Calculated properties

| Compound | Case | Method | Remark | Fermi contact term for ⁶⁹Ga [MHz] | b(⁶⁹Ga) (axial hf term, A∥ = a + 2b) [MHz] |
|---|---|---|---|---|---|
| GaN | Fe substituting for Ga next to B substituting for Ga, charge +1, spin 3, about C1 symmetry, nucleus: Ga with 4 N at 1.93 to 1.95 Å, 5.5 Å from the atom with the most spin | DD-PBE0 on HSE06 geometries | a state with opposed spins is lower; not HSE06's ground state; the isotropic part lacks core polarization | -15.7 | -0.18 |